Simulation summary

Crystal & Symmetry & Case & Method & Density of states N(E) averaged over approximately EF ± 0.4 eV [states/eV per atom] \\
\hline
BaScP2O8 & #164 & neutral interstitial H atom, supercell size: 36 atoms & PBEsol & 0.558 \\